Computed values

Formula	Symmetry	System	measured	Functional	Elastic shear modulus [GPa]	Young's modulus of elasticity [GPa]
tetragonal InBa2O3F	P4/nmm	-	-	r2SCAN+rVV10	39	102
hexagonal Rh3ErB2	P6/mmm	-	-	DFT (PBE)	110	281
orthorhombic Sm2BaO4	Pnma	-	-	r2SCAN+rVV10	57	146
monoclinic beryllium fluoride	C2/c	-	-	DFT (r2SCAN)	18.1	41
2H-TaLiS2	-	-	-	DFT (r2SCAN)	61	150
MgZrS2	P3m1	-	-	DFT (r2SCAN)	72	178
monoclinic sodium metaborate	P2_1	-	-	r2SCAN+rVV10	42	105
Sc2TiB5C	Amm2	-	-	r2SCAN+rVV10	237	529
orthorhombic Li4K2Te3	Pnma	-	-	DFT (r2SCAN)	11	29
C15b Cu5Zr	-	-	-	DFT (r2SCAN)	66	173
monoclinic LaCN2Cl	P2_1/m	-	-	r2SCAN+rVV10	41	106
monoclinic Al8Mo3	C2/m	-	-	DFT (r2SCAN)	116	278
tetragonal Be2ZrSi2	P4/mmm	non-spin-polarized	-	DFT (r2SCAN)	48	128
AlB2-type Ga2Ba	P6/mmm	-	-	DFT (r2SCAN)	29	69
tetragonal lead bismuth oxyiodide	I4mm	-	-	r2SCAN+rVV10	29	72
rhombohedral TiLi2TeO6	R3	-	-	DFT (r2SCAN)	110	264
orthorhombic NbAgLi2O4	Cmcm	-	-	DFT (r2SCAN)	19	52
tetragonal ZnIr2OsV2	P-4m2	-	-	DFT (r2SCAN)	92	249
orthorhombic V2OCl2	Fddd	-	-	r2SCAN+U	33	85
trigonal PbGeTeO6	P312	-	-	DFT (r2SCAN)	53	138
rhombohedral PTO	R-3	-	PbTiO3 (P4mm): Young's modulus = 81 GPa (298 K)	r2SCAN+rVV10	30.5	75.3
LuScNi2P2	P-3m1	-	-	DFT (r2SCAN)	69	178
rhombohedral VMgO2	R-3m	-	-	DFT (r2SCAN)	121	296
NaCl-type PaAs	-	-	-	DFT (r2SCAN)	64	163